vanadium molybdenum silicide V3MoSi2 (No. 65), lattice parameters set to Ti3MoSi2 values / r2SCAN meta-GGA / average nearest-neighbor distance ⟨d_NN⟩: 2.624 Å / V-site bond length averaged over the 12 nearest neighbours: 2.786 Å